[DFT (PBEsol)] perovskite-type BaTiO3/BaZrO3 superlattice with (111) interfaces, 3:1 cation-plane layering, stress-free cell, P1 symmetry, pc axes with a ≤ b ≤ c, single domain at 0 K under fixed strain (remark: the same calculation in r2SCAN+rVV10 missed its lab check; functionals give different space groups; seems to include a switch that may be irreversible; the cell is polar, so this may be a frozen ferroelectric's response): permittivity between fields of ±1 MV/cm (normal to the layers) = 159, polarization induced by 1 MV/cm (normal to the layers, in the stiffer sense) = 8.38 μC/cm², energy density stored at 1 MV/cm (normal to the layers, in the stiffer sense) = 4.13 J/cm³, polarization induced by 1 MV/cm (normal to the layers, in the softer sense) = 19.60 μC/cm², energy density stored at 1 MV/cm (normal to the layers, in the softer sense) = 5.54 J/cm³
[transition-state theory on HSE06-D3(BJ)//r2SCAN+rVV10] (101) surface of α-cristobalite SiO2 with 4.9 Q³ silanols per nm², reaction O-SiH3* + Me2NNH2 → O-SiH2(NHNMe2)* + H2 (co-reactant's ligand exchange; following O-H* + SiH3(NiPr2) → O-SiH3* + HNiPr2; the grafted Si is bonded to one O of the surface), lateral cell size 1.63 nm² (remark: r2SCAN+rVV10 missed its lab check on barriers): log10 of the rate of crossing the barrier in s⁻¹ (from the gas at 1 Torr, per free site, 100 °C) = -8.1, log10 of the rate of crossing the barrier in s⁻¹ (from the gas at 1 Torr, per free site, 200 °C) = -6.6, log10 of the rate of crossing the barrier in s⁻¹ (from the gas at 1 Torr, per free site, 300 °C) = -5.6, log10 of the rate of crossing the barrier in s⁻¹ (from the gas at 1 Torr, per free site, 400 °C) = -4.9, log10 of the rate constant of crossing the barrier in s⁻¹ (from the adsorbed state, 100 °C) = -7.3, log10 of the rate constant of crossing the barrier in s⁻¹ (from the adsorbed state, 200 °C) = -3.4
[r2SCAN ΔSCF on r2SCAN+rVV10 geometries] hydroxylated (-111) surface of monoclinic ZrO2 with 4.5 bridging OH groups per nm², N atom (bonded to 3 H, and to Zr of the surface; donating an H bond to O) of intact adsorbed NH3, adsorbed at a surface density of 0.75 × 10¹⁴ per cm² (remark: not checked against measurements; a bond of the surface opens): core-level N 1s binding-energy shift (relative to N bonded to 3 H in gaseous NH3) = -1.16 eV, initial-state part of the N 1s shift (relative to N bonded to 3 H in gaseous NH3) = 0.81 eV, final-state (screening) part of the N 1s shift (relative to N bonded to 3 H in gaseous NH3) = -1.97 eV
[r2SCAN-D4//ωB97X-D3(BJ)] the gas-phase abstraction Rh(EtCp)(CO)2 + H → Rh(cyclo[C(CH2CH2)CHCHCHCH])(CO)2 + H2 (remark: the same calculation in ωB97M-V missed its lab check on activation energies): activation enthalpy at 298 K (from separated reactants, doublet path) = 11.7 kJ/mol
[optB88-vdW//rev-vdW-DF2] (CH3)2NNH2(ads) → N(CH3)2(ads) + NH2(ads) on Mo(110) at an acac precoverage of 2.3 nm⁻², 1.75 nm² cell, acac: acetylacetonate (remark: the same calculation in rev-vdW-DF2 missed its lab check on clean surfaces' barriers; the layer has a lower arrangement that the search missed): activation barrier from the adsorbed reactant = 0.42 eV
[HSE06 ΔSCF on r2SCAN geometries] amorphous InGaZnO_x (In/Ga/Zn molar ratio 3/1/1), In atom (with a share of the trapped electrons; neighbours O at 2.17, 2.18 and 2.19 Å; nearest metal Zn at 3.01 Å; 1.89 Å from the defect) at an O vacancy with one H 2.7 Å away (charge -1; as H on metal; the missing O was bonded to 4 In; the metals nearest to the vacant site are In at 1.9 Å, In at 2.3 Å, In at 2.6 Å, In at 2.7 Å and In at 2.8 Å) (remark: not checked against measurements; a learned potential made the glass; it may ionize in a larger cell; metals trap two of the electrons, and in HSE06 such forms are almost never as stable as charge +1; without the cell's charged background, about 0.2 eV higher per unit of positive charge): core-level In 3d binding-energy shift (relative to its element's mean in the defect-free film) = -0.69 eV
[DD-PBE0] chlorine incorporated in place of oxygen in an amorphous oxide of In, Ga and Zn in the atomic ratio 5:1:6, at the oxygen site bound to zinc at 1.90 and 1.93 Å and to indium at 2.09 Å before defect formation (remark: a learned potential made the glass; not checked against measurements; one site in one model; a lower form exists; includes a lasting rearrangement of the glass): Fermi level, counted upwards from the conduction band minimum, at which the ion takes two electrons and parts into a neutral O vacancy and a distant ion (charge +1) = 0.62 eV
[HSE06 hybrid DFT] ordered Hf0.5Zr0.5O2 in Pc, pair made of Y on the Zr site and F on the O site, polar orthorhombic phase, Hf and Zr in alternate (001) planes, charge -1, spin 1/2, on the O site with 1 Hf and 2 Zr at a mean 2.11 Å, about C1 symmetry, nucleus: O with 2 Zr at 2.01 to 2.21 Å and 1 Hf at 2.08 Å, 2.21 Å from the atom with the most spin (remark: this charge is never the stable one): principal ¹⁷O hyperfine value (smallest in size) = -0.20 MHz, principal ¹⁷O hyperfine value (middle in size) = -0.65 MHz, principal ¹⁷O hyperfine value (largest in size) = -11.3 MHz, core-polarization part of the isotropic ¹⁷O hyperfine coupling = 2.01 MHz